| formula | symmetry | case | method | remark | on-site force constant of Cl (softest direction) [eV/Å²] | on-site force constant of Cl (intermediate direction) [eV/Å²] | on-site force constant of Cl (stiffest direction) [eV/Å²] |
|---|---|---|---|---|---|---|---|
| BN | F-43m | chlorine on the nitrogen site (Cl(N)), charge state q = 0 | PBEsol | from a small supercell, whose images affect the defect strongly | 23.7 | 28.6 | 29.4 |
| wurtzite GaN | - | interstitial chlorine (Cl(i)), in the q = +1 charge state | PBEsol | - | 3.7 | 15.5 | 34.8 |